Rh2ZnSi in Fm-3m / r2SCAN meta-GGA / compression modulus 233 GPa
BiMg2FeO6 in R3 / r²SCAN+rVV10 / compression modulus 155 GPa
Ti6PdSn in Pm-3 / r2SCAN meta-GGA / compression modulus 131 GPa
Ti6AuZn in Pm-3 / r2SCAN meta-GGA / compression modulus 129 GPa